Relaxed structures from a DFT study of these cases:
- a 2-atom Ta cluster on Rh(111)
- a single Ta adatom on Rh(111)
- a 3-atom Ta cluster on Rh(111)
- a 4-atom Ta cluster on Rh(111)
- a 5-atom Ta cluster on Rh(111)
- a 6-atom Ta cluster on Rh(111)

They can include metastable forms and reference structures, such as a clean host or a free molecule. Learned potentials proposed many of the starting structures, and made any amorphous part.

A slab (Rh64Ta), relaxed in PBEsol with the first 32 atoms held:
65
Lattice="10.692 0 0 5.346 9.2596 0 0 0 25.047" pbc="T T F"
Rh 1.336 0.772 1.996
Rh 4.01 0.772 1.996
Rh 6.682 0.772 1.996
Rh 9.356 0.772 1.996
Rh 2.673 3.087 1.996
Rh 5.346 3.087 1.996
Rh 8.019 3.087 1.996
Rh 10.692 3.087 1.996
Rh 4.01 5.401 1.996
Rh 6.682 5.401 1.996
Rh 9.356 5.401 1.996
Rh 12.028 5.401 1.996
Rh 5.346 7.716 1.996
Rh 8.019 7.716 1.996
Rh 10.692 7.716 1.996
Rh 13.365 7.716 1.996
Rh 2.673 1.543 4.178
Rh 5.346 1.543 4.178
Rh 8.019 1.543 4.178
Rh 10.692 1.543 4.178
Rh 4.01 3.858 4.178
Rh 6.682 3.858 4.178
Rh 9.356 3.858 4.178
Rh 12.028 3.858 4.178
Rh 5.346 6.173 4.178
Rh 8.019 6.173 4.178
Rh 10.692 6.173 4.178
Rh 13.365 6.173 4.178
Rh 6.682 8.488 4.178
Rh 9.356 8.488 4.178
Rh 12.028 8.488 4.178
Rh 14.702 8.488 4.178
Rh 2.674 0.001 6.329
Rh 8.02 0.001 6.325
Rh 1.347 2.313 6.32
Rh 4.002 2.313 6.321
Rh 6.679 2.313 6.319
Rh 9.361 2.313 6.32
Rh 2.674 4.623 6.328
Rh 5.348 4.63 6.325
Rh 8.02 4.635 6.32
Rh 10.693 4.63 6.325
Rh 4.018 6.949 6.328
Rh 12.024 6.949 6.328
Rh 6.682 6.954 6.321
Rh 9.359 6.954 6.321
Rh 5.354 9.254 6.322
Rh 10.687 9.254 6.321
Rh 6.704 0.774 8.478
Rh 9.337 0.775 8.478
Rh 2.675 3.111 8.49
Rh 5.359 3.103 8.478
Rh 8.021 3.087 8.462
Rh 10.682 3.104 8.478
Rh 4.011 5.403 8.471
Rh 6.676 5.384 8.478
Rh 9.365 5.383 8.478
Rh 12.031 5.403 8.471
Rh 5.328 7.706 8.49
Rh 10.715 7.705 8.49
Rh 13.367 7.716 8.471
Rh 1.247 0.827 8.564
Rh 4.102 0.825 8.563
Rh 8.022 7.611 8.564
Ta 2.673 0 10.202

A slab (Rh64Ta, net moment 1.1 μB), relaxed in r2SCAN+rVV10 with the first 32 atoms held:
65
Lattice="10.7147 0 0 5.3573 9.2792 0 0 0 25.1" pbc="T T F"
Rh 1.339 0.774 2
Rh 4.019 0.774 2
Rh 6.696 0.774 2
Rh 9.376 0.774 2
Rh 2.679 3.093 2
Rh 5.357 3.093 2
Rh 8.036 3.093 2
Rh 10.715 3.093 2
Rh 4.019 5.412 2
Rh 6.696 5.412 2
Rh 9.376 5.412 2
Rh 12.054 5.412 2
Rh 5.357 7.732 2
Rh 8.036 7.732 2
Rh 10.715 7.732 2
Rh 13.393 7.732 2
Rh 2.679 1.546 4.187
Rh 5.357 1.546 4.187
Rh 8.036 1.546 4.187
Rh 10.715 1.546 4.187
Rh 4.019 3.866 4.187
Rh 6.696 3.866 4.187
Rh 9.376 3.866 4.187
Rh 12.054 3.866 4.187
Rh 5.357 6.186 4.187
Rh 8.036 6.186 4.187
Rh 10.715 6.186 4.187
Rh 13.393 6.186 4.187
Rh 6.696 8.506 4.187
Rh 9.376 8.506 4.187
Rh 12.054 8.506 4.187
Rh 14.733 8.506 4.187
Rh 2.678 0 6.34
Rh 8.036 0.001 6.346
Rh 1.349 2.318 6.335
Rh 4.008 2.318 6.335
Rh 6.692 2.317 6.338
Rh 9.379 2.317 6.338
Rh 2.678 4.632 6.347
Rh 5.358 4.639 6.346
Rh 8.036 4.644 6.338
Rh 10.713 4.639 6.346
Rh 4.024 6.962 6.347
Rh 6.693 6.968 6.334
Rh 9.378 6.968 6.335
Rh 12.048 6.962 6.347
Rh 5.363 9.271 6.335
Rh 10.708 9.271 6.335
Rh 6.715 0.774 8.507
Rh 9.357 0.774 8.507
Rh 2.678 3.114 8.512
Rh 5.367 3.108 8.507
Rh 8.036 3.093 8.494
Rh 10.704 3.108 8.507
Rh 4.018 5.412 8.503
Rh 6.688 5.396 8.507
Rh 9.383 5.396 8.507
Rh 12.053 5.412 8.503
Rh 5.338 7.721 8.512
Rh 10.732 7.722 8.512
Rh 13.393 7.733 8.503
Rh 1.249 0.824 8.593
Rh 4.107 0.825 8.594
Rh 8.035 7.629 8.593
Ta 2.678 -0.001 10.225

A slab (Rh64Ta), relaxed in RPBE with the first 32 atoms held:
65
Lattice="10.9002 0 0 5.4501 9.4399 0 0 0 25.5347" pbc="T T F"
Rh 1.362 0.787 2.035
Rh 4.088 0.787 2.035
Rh 6.812 0.787 2.035
Rh 9.538 0.787 2.035
Rh 2.725 3.147 2.035
Rh 5.45 3.147 2.035
Rh 8.175 3.147 2.035
Rh 10.9 3.147 2.035
Rh 4.088 5.506 2.035
Rh 6.812 5.506 2.035
Rh 9.538 5.506 2.035
Rh 12.262 5.506 2.035
Rh 5.45 7.866 2.035
Rh 8.175 7.866 2.035
Rh 10.9 7.866 2.035
Rh 13.625 7.866 2.035
Rh 2.725 1.573 4.259
Rh 5.45 1.573 4.259
Rh 8.175 1.573 4.259
Rh 10.9 1.573 4.259
Rh 4.088 3.933 4.259
Rh 6.812 3.933 4.259
Rh 9.538 3.933 4.259
Rh 12.262 3.933 4.259
Rh 5.45 6.293 4.259
Rh 8.175 6.293 4.259
Rh 10.9 6.293 4.259
Rh 13.625 6.293 4.259
Rh 6.812 8.653 4.259
Rh 9.538 8.653 4.259
Rh 12.262 8.653 4.259
Rh 14.988 8.653 4.259
Rh 2.725 0 6.445
Rh 8.175 0.001 6.443
Rh 1.372 2.356 6.438
Rh 4.078 2.356 6.438
Rh 6.808 2.357 6.438
Rh 9.543 2.357 6.438
Rh 2.725 4.711 6.445
Rh 5.451 4.719 6.443
Rh 8.175 4.725 6.438
Rh 10.899 4.719 6.443
Rh 4.095 7.084 6.446
Rh 6.811 7.089 6.438
Rh 9.539 7.089 6.438
Rh 12.255 7.084 6.446
Rh 5.458 9.433 6.438
Rh 10.893 9.433 6.438
Rh 6.832 0.789 8.64
Rh 9.518 0.789 8.64
Rh 8.175 3.147 8.622
Rh 2.725 3.173 8.649
Rh 5.462 3.162 8.64
Rh 10.888 3.162 8.64
Rh 4.087 5.507 8.631
Rh 6.805 5.488 8.64
Rh 9.545 5.488 8.64
Rh 12.263 5.507 8.631
Rh 5.427 7.853 8.649
Rh 10.923 7.853 8.649
Rh 13.625 7.866 8.631
Rh 1.272 0.839 8.743
Rh 4.178 0.839 8.743
Rh 8.175 7.761 8.743
Ta 2.725 0 10.389

A slab (Rh64Ta2), relaxed in PBEsol with the first 32 atoms held:
66
Lattice="10.692 0 0 5.346 9.2596 0 0 0 25.047" pbc="T T F"
Rh 1.336 0.772 1.996
Rh 4.01 0.772 1.996
Rh 6.682 0.772 1.996
Rh 9.356 0.772 1.996
Rh 2.673 3.087 1.996
Rh 5.346 3.087 1.996
Rh 8.019 3.087 1.996
Rh 10.692 3.087 1.996
Rh 4.01 5.401 1.996
Rh 6.682 5.401 1.996
Rh 9.356 5.401 1.996
Rh 12.028 5.401 1.996
Rh 5.346 7.716 1.996
Rh 8.019 7.716 1.996
Rh 10.692 7.716 1.996
Rh 13.365 7.716 1.996
Rh 2.673 1.543 4.178
Rh 5.346 1.543 4.178
Rh 8.019 1.543 4.178
Rh 10.692 1.543 4.178
Rh 4.01 3.858 4.178
Rh 6.682 3.858 4.178
Rh 9.356 3.858 4.178
Rh 12.028 3.858 4.178
Rh 5.346 6.173 4.178
Rh 8.019 6.173 4.178
Rh 10.692 6.173 4.178
Rh 13.365 6.173 4.178
Rh 6.682 8.488 4.178
Rh 9.356 8.488 4.178
Rh 12.028 8.488 4.178
Rh 14.702 8.488 4.178
Rh 4.01 2.309 6.327
Rh 6.685 2.309 6.326
Rh 9.357 2.322 6.324
Rh 12.029 2.323 6.325
Rh 5.347 4.636 6.335
Rh 8.018 4.64 6.325
Rh 13.369 4.639 6.323
Rh 10.693 4.65 6.319
Rh 4.01 6.937 6.318
Rh 6.683 6.938 6.318
Rh 9.362 6.939 6.327
Rh 12.024 6.939 6.327
Rh 10.693 9.239 6.347
Rh 5.346 9.256 6.32
Rh 8.03 9.256 6.319
Rh 13.355 9.255 6.321
Rh 1.327 0.795 8.474
Rh 4.007 0.799 8.49
Rh 6.684 0.799 8.49
Rh 9.364 0.794 8.473
Rh 2.69 3.062 8.48
Rh 5.348 3.092 8.472
Rh 8.006 3.063 8.479
Rh 10.694 3.051 8.49
Rh 4.028 5.394 8.509
Rh 6.669 5.396 8.511
Rh 5.346 7.724 8.482
Rh 7.92 7.783 8.54
Rh 13.463 7.78 8.541
Rh 9.342 5.284 8.582
Rh 12.048 5.281 8.58
Rh 10.691 7.768 8.639
Ta 9.114 6.829 10.267
Ta 12.263 6.83 10.267

A slab (Rh64Ta2, net moment 1.5 μB), relaxed in r2SCAN+rVV10 with the first 32 atoms held:
66
Lattice="10.7147 0 0 5.3573 9.2792 0 0 0 25.1" pbc="T T F"
Rh 1.339 0.774 2
Rh 4.019 0.774 2
Rh 6.696 0.774 2
Rh 9.376 0.774 2
Rh 2.679 3.093 2
Rh 5.357 3.093 2
Rh 8.036 3.093 2
Rh 10.715 3.093 2
Rh 4.019 5.412 2
Rh 6.696 5.412 2
Rh 9.376 5.412 2
Rh 12.054 5.412 2
Rh 5.357 7.732 2
Rh 8.036 7.732 2
Rh 10.715 7.732 2
Rh 13.393 7.732 2
Rh 2.679 1.546 4.187
Rh 5.357 1.546 4.187
Rh 8.036 1.546 4.187
Rh 10.715 1.546 4.187
Rh 4.019 3.866 4.187
Rh 6.696 3.866 4.187
Rh 9.376 3.866 4.187
Rh 12.054 3.866 4.187
Rh 5.357 6.186 4.187
Rh 8.036 6.186 4.187
Rh 10.715 6.186 4.187
Rh 13.393 6.186 4.187
Rh 6.696 8.506 4.187
Rh 9.376 8.506 4.187
Rh 12.054 8.506 4.187
Rh 14.733 8.506 4.187
Rh 4.017 2.313 6.349
Rh 6.697 2.313 6.349
Rh 9.375 2.327 6.344
Rh 12.053 2.327 6.344
Rh 2.683 4.648 6.338
Rh 8.031 4.648 6.338
Rh 10.714 4.66 6.331
Rh 4.018 6.95 6.333
Rh 6.696 6.95 6.333
Rh 9.379 6.952 6.338
Rh 12.049 6.952 6.338
Rh 5.357 9.274 6.337
Rh 8.047 9.275 6.332
Rh 13.382 9.275 6.332
Rh 5.357 4.643 6.356
Rh 10.715 9.257 6.363
Rh 1.331 0.796 8.502
Rh 4.015 0.796 8.515
Rh 6.699 0.796 8.516
Rh 9.383 0.795 8.502
Rh 2.694 3.068 8.51
Rh 5.357 3.097 8.505
Rh 8.02 3.067 8.51
Rh 10.714 3.059 8.518
Rh 4.034 5.407 8.533
Rh 6.68 5.407 8.533
Rh 5.357 7.737 8.511
Rh 9.358 5.293 8.605
Rh 12.07 5.293 8.604
Rh 7.935 7.8 8.571
Rh 13.493 7.8 8.572
Rh 10.713 7.78 8.66
Ta 9.136 6.838 10.286
Ta 12.287 6.839 10.286

A slab (Rh64Ta2), relaxed in RPBE with the first 32 atoms held:
66
Lattice="10.9002 0 0 5.4501 9.4399 0 0 0 25.5347" pbc="T T F"
Rh 1.362 0.787 2.035
Rh 4.088 0.787 2.035
Rh 6.812 0.787 2.035
Rh 9.538 0.787 2.035
Rh 2.725 3.147 2.035
Rh 5.45 3.147 2.035
Rh 8.175 3.147 2.035
Rh 10.9 3.147 2.035
Rh 4.088 5.506 2.035
Rh 6.812 5.506 2.035
Rh 9.538 5.506 2.035
Rh 12.262 5.506 2.035
Rh 5.45 7.866 2.035
Rh 8.175 7.866 2.035
Rh 10.9 7.866 2.035
Rh 13.625 7.866 2.035
Rh 2.725 1.573 4.259
Rh 5.45 1.573 4.259
Rh 8.175 1.573 4.259
Rh 10.9 1.573 4.259
Rh 4.088 3.933 4.259
Rh 6.812 3.933 4.259
Rh 9.538 3.933 4.259
Rh 12.262 3.933 4.259
Rh 5.45 6.293 4.259
Rh 8.175 6.293 4.259
Rh 10.9 6.293 4.259
Rh 13.625 6.293 4.259
Rh 6.812 8.653 4.259
Rh 9.538 8.653 4.259
Rh 12.262 8.653 4.259
Rh 14.988 8.653 4.259
Rh 4.086 2.353 6.443
Rh 6.814 2.353 6.443
Rh 9.538 2.369 6.443
Rh 12.262 2.368 6.442
Rh 8.173 4.73 6.44
Rh 10.9 4.742 6.438
Rh 13.627 4.73 6.441
Rh 4.086 7.072 6.434
Rh 6.814 7.072 6.433
Rh 9.544 7.072 6.44
Rh 12.256 7.073 6.441
Rh 5.45 9.435 6.438
Rh 8.187 9.433 6.438
Rh 13.614 9.433 6.438
Rh 5.45 4.726 6.453
Rh 10.9 9.414 6.468
Rh 1.354 0.81 8.634
Rh 4.085 0.816 8.649
Rh 6.816 0.815 8.649
Rh 9.547 0.81 8.634
Rh 2.74 3.122 8.64
Rh 8.159 3.12 8.64
Rh 5.45 3.152 8.631
Rh 5.45 7.874 8.642
Rh 10.9 3.111 8.652
Rh 4.106 5.499 8.669
Rh 6.794 5.499 8.669
Rh 8.07 7.934 8.723
Rh 13.729 7.934 8.724
Rh 9.517 5.383 8.761
Rh 12.283 5.384 8.761
Rh 10.9 7.919 8.834
Ta 9.289 6.956 10.453
Ta 12.508 6.958 10.453

A slab (Rh64Ta3), relaxed in PBEsol with the first 32 atoms held:
67
Lattice="10.692 0 0 5.346 9.2596 0 0 0 25.047" pbc="T T F"
Rh 1.336 0.772 1.996
Rh 4.01 0.772 1.996
Rh 6.682 0.772 1.996
Rh 9.356 0.772 1.996
Rh 2.673 3.087 1.996
Rh 5.346 3.087 1.996
Rh 8.019 3.087 1.996
Rh 10.692 3.087 1.996
Rh 4.01 5.401 1.996
Rh 6.682 5.401 1.996
Rh 9.356 5.401 1.996
Rh 12.028 5.401 1.996
Rh 5.346 7.716 1.996
Rh 8.019 7.716 1.996
Rh 10.692 7.716 1.996
Rh 13.365 7.716 1.996
Rh 2.673 1.543 4.178
Rh 5.346 1.543 4.178
Rh 8.019 1.543 4.178
Rh 10.692 1.543 4.178
Rh 4.01 3.858 4.178
Rh 6.682 3.858 4.178
Rh 9.356 3.858 4.178
Rh 12.028 3.858 4.178
Rh 5.346 6.173 4.178
Rh 8.019 6.173 4.178
Rh 10.692 6.173 4.178
Rh 13.365 6.173 4.178
Rh 6.682 8.488 4.178
Rh 9.356 8.488 4.178
Rh 12.028 8.488 4.178
Rh 14.702 8.488 4.178
Rh 2.662 0.008 6.326
Rh 1.343 2.32 6.324
Rh 4.003 2.318 6.321
Rh 6.681 2.32 6.321
Rh 9.356 2.307 6.313
Rh 5.332 4.634 6.323
Rh 8.03 4.644 6.327
Rh 10.692 4.63 6.332
Rh 4.012 6.927 6.326
Rh 12.024 6.94 6.328
Rh 6.685 6.956 6.333
Rh 5.358 9.249 6.31
Rh 10.688 9.244 6.314
Rh 13.371 9.254 6.322
Rh 2.671 4.621 6.35
Rh 9.342 6.948 6.352
Rh 4.154 0.826 8.522
Rh 6.716 0.769 8.468
Rh 9.313 0.79 8.492
Rh 5.378 3.097 8.486
Rh 8.019 3.078 8.479
Rh 4.027 5.409 8.52
Rh 9.349 5.421 8.516
Rh 10.724 7.712 8.49
Rh 13.346 7.722 8.483
Rh 1.216 0.827 8.558
Rh 10.591 3.088 8.587
Rh 6.695 5.317 8.553
Rh 12.046 5.462 8.63
Rh 5.239 7.766 8.574
Rh 2.769 3.053 8.707
Rh 8.086 7.753 8.652
Ta 2.681 0.513 10.269
Ta 11.969 3.826 10.308
Ta 6.554 6.884 10.263

A slab (Rh64Ta3), relaxed in PBEsol with the first 32 atoms held:
67
Lattice="10.692 0 0 5.346 9.2596 0 0 0 25.047" pbc="T T F"
Rh 1.336 0.772 1.996
Rh 4.01 0.772 1.996
Rh 6.682 0.772 1.996
Rh 9.356 0.772 1.996
Rh 2.673 3.087 1.996
Rh 5.346 3.087 1.996
Rh 8.019 3.087 1.996
Rh 10.692 3.087 1.996
Rh 4.01 5.401 1.996
Rh 6.682 5.401 1.996
Rh 9.356 5.401 1.996
Rh 12.028 5.401 1.996
Rh 5.346 7.716 1.996
Rh 8.019 7.716 1.996
Rh 10.692 7.716 1.996
Rh 13.365 7.716 1.996
Rh 2.673 1.543 4.178
Rh 5.346 1.543 4.178
Rh 8.019 1.543 4.178
Rh 10.692 1.543 4.178
Rh 4.01 3.858 4.178
Rh 6.682 3.858 4.178
Rh 9.356 3.858 4.178
Rh 12.028 3.858 4.178
Rh 5.346 6.173 4.178
Rh 8.019 6.173 4.178
Rh 10.692 6.173 4.178
Rh 13.365 6.173 4.178
Rh 6.682 8.488 4.178
Rh 9.356 8.488 4.178
Rh 12.028 8.488 4.178
Rh 14.702 8.488 4.178
Rh 2.674 0 6.318
Rh 5.346 0 6.317
Rh 1.355 2.305 6.327
Rh 4.01 2.314 6.317
Rh 6.665 2.304 6.328
Rh 9.356 2.312 6.328
Rh 2.679 4.632 6.328
Rh 5.341 4.632 6.328
Rh 8.017 4.631 6.328
Rh 10.696 4.632 6.329
Rh 4.01 6.945 6.335
Rh 6.679 6.949 6.329
Rh 12.033 6.949 6.328
Rh 9.356 6.965 6.327
Rh 5.348 9.254 6.329
Rh 13.364 9.254 6.328
Rh 4.01 0.772 8.513
Rh 9.356 0.772 8.49
Rh 8.043 3.1 8.489
Rh 10.668 3.102 8.489
Rh 4.011 5.422 8.512
Rh 6.683 5.402 8.489
Rh 9.357 5.373 8.489
Rh 12.03 5.402 8.49
Rh 5.331 7.707 8.512
Rh 13.383 7.707 8.512
Rh 1.248 0.813 8.579
Rh 6.772 0.81 8.579
Rh 2.595 3.145 8.579
Rh 5.425 3.144 8.579
Rh 8.011 7.619 8.579
Rh 10.704 7.619 8.579
Ta 4.01 2.533 10.332
Ta 7.828 9.149 10.331
Ta 10.881 9.15 10.332

A slab (Rh64Ta3, net moment 2.2 μB), relaxed in r2SCAN+rVV10 with the first 32 atoms held:
67
Lattice="10.7147 0 0 5.3573 9.2792 0 0 0 25.1" pbc="T T F"
Rh 1.339 0.774 2
Rh 4.019 0.774 2
Rh 6.696 0.774 2
Rh 9.376 0.774 2
Rh 2.679 3.093 2
Rh 5.357 3.093 2
Rh 8.036 3.093 2
Rh 10.715 3.093 2
Rh 4.019 5.412 2
Rh 6.696 5.412 2
Rh 9.376 5.412 2
Rh 12.054 5.412 2
Rh 5.357 7.732 2
Rh 8.036 7.732 2
Rh 10.715 7.732 2
Rh 13.393 7.732 2
Rh 2.679 1.546 4.187
Rh 5.357 1.546 4.187
Rh 8.036 1.546 4.187
Rh 10.715 1.546 4.187
Rh 4.019 3.866 4.187
Rh 6.696 3.866 4.187
Rh 9.376 3.866 4.187
Rh 12.054 3.866 4.187
Rh 5.357 6.186 4.187
Rh 8.036 6.186 4.187
Rh 10.715 6.186 4.187
Rh 13.393 6.186 4.187
Rh 6.696 8.506 4.187
Rh 9.376 8.506 4.187
Rh 12.054 8.506 4.187
Rh 14.733 8.506 4.187
Rh 2.679 0 6.332
Rh 5.357 0 6.332
Rh 1.359 2.308 6.341
Rh 4.018 2.32 6.332
Rh 6.677 2.308 6.341
Rh 9.375 2.316 6.346
Rh 2.685 4.643 6.343
Rh 5.351 4.643 6.343
Rh 8.032 4.641 6.346
Rh 10.718 4.642 6.347
Rh 6.691 6.963 6.343
Rh 9.375 6.982 6.341
Rh 12.06 6.963 6.343
Rh 5.358 9.272 6.343
Rh 13.393 9.272 6.343
Rh 4.018 6.959 6.357
Rh 4.018 0.773 8.547
Rh 9.375 0.771 8.519
Rh 8.062 3.108 8.518
Rh 10.689 3.108 8.518
Rh 4.018 5.432 8.54
Rh 6.695 5.414 8.519
Rh 9.375 5.383 8.518
Rh 12.056 5.414 8.519
Rh 5.341 7.723 8.54
Rh 13.41 7.723 8.54
Rh 1.245 0.817 8.605
Rh 6.79 0.817 8.605
Rh 2.594 3.152 8.605
Rh 5.442 3.152 8.605
Rh 8.027 7.629 8.605
Rh 10.724 7.629 8.605
Ta 4.018 2.559 10.341
Ta 7.829 9.159 10.341
Ta 10.921 9.16 10.341

A slab (Rh64Ta3), relaxed in RPBE with the first 32 atoms held:
67
Lattice="10.9002 0 0 5.4501 9.4399 0 0 0 25.5347" pbc="T T F"
Rh 1.362 0.787 2.035
Rh 4.088 0.787 2.035
Rh 6.812 0.787 2.035
Rh 9.538 0.787 2.035
Rh 2.725 3.147 2.035
Rh 5.45 3.147 2.035
Rh 8.175 3.147 2.035
Rh 10.9 3.147 2.035
Rh 4.088 5.506 2.035
Rh 6.812 5.506 2.035
Rh 9.538 5.506 2.035
Rh 12.262 5.506 2.035
Rh 5.45 7.866 2.035
Rh 8.175 7.866 2.035
Rh 10.9 7.866 2.035
Rh 13.625 7.866 2.035
Rh 2.725 1.573 4.259
Rh 5.45 1.573 4.259
Rh 8.175 1.573 4.259
Rh 10.9 1.573 4.259
Rh 4.088 3.933 4.259
Rh 6.812 3.933 4.259
Rh 9.538 3.933 4.259
Rh 12.262 3.933 4.259
Rh 5.45 6.293 4.259
Rh 8.175 6.293 4.259
Rh 10.9 6.293 4.259
Rh 13.625 6.293 4.259
Rh 6.812 8.653 4.259
Rh 9.538 8.653 4.259
Rh 12.262 8.653 4.259
Rh 14.988 8.653 4.259
Rh 2.726 0 6.436
Rh 5.449 0.001 6.436
Rh 1.383 2.348 6.447
Rh 6.792 2.348 6.447
Rh 4.088 2.358 6.436
Rh 9.538 2.355 6.446
Rh 2.731 4.721 6.445
Rh 5.444 4.721 6.445
Rh 8.171 4.722 6.446
Rh 10.904 4.722 6.446
Rh 6.808 7.084 6.445
Rh 9.538 7.103 6.447
Rh 12.267 7.084 6.445
Rh 5.452 9.434 6.445
Rh 13.624 9.434 6.445
Rh 4.088 7.08 6.457
Rh 4.088 0.787 8.692
Rh 9.538 0.787 8.651
Rh 8.202 3.162 8.651
Rh 10.873 3.162 8.651
Rh 4.088 5.527 8.675
Rh 6.813 5.506 8.651
Rh 9.538 5.476 8.651
Rh 12.262 5.506 8.651
Rh 5.432 7.856 8.675
Rh 13.643 7.856 8.676
Rh 1.267 0.828 8.759
Rh 6.908 0.828 8.758
Rh 2.641 3.208 8.759
Rh 5.534 3.208 8.759
Rh 8.164 7.763 8.758
Rh 10.912 7.763 8.759
Ta 4.088 2.592 10.512
Ta 7.974 9.323 10.511
Ta 11.102 9.324 10.512

A slab (Rh64Ta4), relaxed in PBEsol with the first 32 atoms held:
68
Lattice="10.692 0 0 5.346 9.2596 0 0 0 25.047" pbc="T T F"
Rh 1.336 0.772 1.996
Rh 4.01 0.772 1.996
Rh 6.682 0.772 1.996
Rh 9.356 0.772 1.996
Rh 2.673 3.087 1.996
Rh 5.346 3.087 1.996
Rh 8.019 3.087 1.996
Rh 10.692 3.087 1.996
Rh 4.01 5.401 1.996
Rh 6.682 5.401 1.996
Rh 9.356 5.401 1.996
Rh 12.028 5.401 1.996
Rh 5.346 7.716 1.996
Rh 8.019 7.716 1.996
Rh 10.692 7.716 1.996
Rh 13.365 7.716 1.996
Rh 2.673 1.543 4.178
Rh 5.346 1.543 4.178
Rh 8.019 1.543 4.178
Rh 10.692 1.543 4.178
Rh 4.01 3.858 4.178
Rh 6.682 3.858 4.178
Rh 9.356 3.858 4.178
Rh 12.028 3.858 4.178
Rh 5.346 6.173 4.178
Rh 8.019 6.173 4.178
Rh 10.692 6.173 4.178
Rh 13.365 6.173 4.178
Rh 6.682 8.488 4.178
Rh 9.356 8.488 4.178
Rh 12.028 8.488 4.178
Rh 14.702 8.488 4.178
Rh 2.673 0.007 6.308
Rh 5.348 0.001 6.325
Rh 8.02 0.009 6.326
Rh 10.691 0.002 6.325
Rh 6.677 2.329 6.341
Rh 9.362 2.329 6.341
Rh 2.673 4.615 6.332
Rh 8.02 4.648 6.349
Rh 4.004 6.922 6.303
Rh 6.681 6.934 6.281
Rh 9.358 6.934 6.281
Rh 12.034 6.922 6.303
Rh 1.338 2.308 6.356
Rh 4.008 2.308 6.356
Rh 5.358 4.624 6.351
Rh 10.681 4.624 6.352
Rh 8.02 7.78 8.419
Rh 6.715 0.8 8.494
Rh 9.323 0.8 8.494
Rh 5.352 3.106 8.529
Rh 10.687 3.105 8.529
Rh 3.972 5.387 8.495
Rh 12.067 5.387 8.494
Rh 13.365 7.712 8.473
Rh 5.225 7.761 8.486
Rh 10.813 7.76 8.486
Rh 8.02 3.076 8.61
Rh 1.22 0.745 8.702
Rh 4.127 0.746 8.696
Rh 2.674 3.083 8.667
Rh 6.575 5.473 8.659
Rh 9.464 5.473 8.662
Ta 2.676 1.333 10.414
Ta 8.018 4.739 10.359
Ta 6.665 7.616 10.407
Ta 9.373 7.619 10.407

A slab (Rh64Ta4), relaxed in PBEsol with the first 32 atoms held:
68
Lattice="10.692 0 0 5.346 9.2596 0 0 0 25.047" pbc="T T F"
Rh 1.336 0.772 1.996
Rh 4.01 0.772 1.996
Rh 6.682 0.772 1.996
Rh 9.356 0.772 1.996
Rh 2.673 3.087 1.996
Rh 5.346 3.087 1.996
Rh 8.019 3.087 1.996
Rh 10.692 3.087 1.996
Rh 4.01 5.401 1.996
Rh 6.682 5.401 1.996
Rh 9.356 5.401 1.996
Rh 12.028 5.401 1.996
Rh 5.346 7.716 1.996
Rh 8.019 7.716 1.996
Rh 10.692 7.716 1.996
Rh 13.365 7.716 1.996
Rh 2.673 1.543 4.178
Rh 5.346 1.543 4.178
Rh 8.019 1.543 4.178
Rh 10.692 1.543 4.178
Rh 4.01 3.858 4.178
Rh 6.682 3.858 4.178
Rh 9.356 3.858 4.178
Rh 12.028 3.858 4.178
Rh 5.346 6.173 4.178
Rh 8.019 6.173 4.178
Rh 10.692 6.173 4.178
Rh 13.365 6.173 4.178
Rh 6.682 8.488 4.178
Rh 9.356 8.488 4.178
Rh 12.028 8.488 4.178
Rh 14.702 8.488 4.178
Rh 0.008 0.009 6.346
Rh 2.675 0.006 6.308
Rh 5.346 0 6.316
Rh 8.017 -0.001 6.341
Rh 1.345 2.31 6.32
Rh 4.005 2.31 6.308
Rh 6.671 2.311 6.325
Rh 9.358 2.307 6.328
Rh 2.669 4.619 6.345
Rh 5.338 4.629 6.325
Rh 8.02 4.629 6.326
Rh 10.7 4.632 6.328
Rh 12.028 6.947 6.34
Rh 14.699 6.946 6.329
Rh 6.68 6.952 6.325
Rh 9.354 6.956 6.325
Rh 4.05 0.749 8.505
Rh 9.361 0.766 8.514
Rh 8.026 3.108 8.492
Rh 4.012 5.433 8.495
Rh 6.675 5.406 8.481
Rh 9.341 5.385 8.494
Rh 12.037 5.4 8.516
Rh 5.32 7.699 8.495
Rh 13.374 7.712 8.538
Rh 1.307 0.718 8.602
Rh 6.773 0.839 8.582
Rh 2.707 3.139 8.598
Rh 5.403 3.149 8.566
Rh 10.624 3.127 8.561
Rh 7.995 7.634 8.565
Rh 10.681 7.606 8.581
Ta 11.956 2.361 10.379
Ta 11.096 9.027 10.379
Ta 4.195 2.272 10.486
Ta 8.149 9.121 10.483
